Computed values

## Ga7Al24WN32 (space group P1), (100) surface
r2SCAN results
γ_surf: 2.1 J m⁻²

## KNaO (space group P4/nmm), (001) surface
r2SCAN results
γ_surf: 0.4 J m⁻²

## Y2Rh2In (space group P4/mbm), (201) slab
r2SCAN results
γ_surf: 1.1 J m⁻²

## Pd8Sn2As (space group P4/mmm), (001) slab
r2SCAN results
γ_surf: 1.4 J m⁻²